Crystal & Symmetry & Theory & Calculated electronic band gap [eV] \\
\hline
Al2InP3 & I-4m2, #119 & DFT-HSE06 & 2.29 \\